## Li₂CoCuO₄ (No. 119)
r2SCAN meta-GGA results
remark: doubtful
largest spin moment on one atom: 1.475 μB

## ordered MnS₀.₅Te₀.₅ (No. 156)
SCAN results
largest spin moment on one atom: 4.098 μB